First-principles data

Y2Ni3AuGe4 [P-4m2]; r²SCAN; minimum nickel–germanium bond distance d_min 2.30 angstrom; minimum gold–germanium bond distance d_min 2.52 angstrom; minimum yttrium–germanium bond distance d_min 3.10 angstrom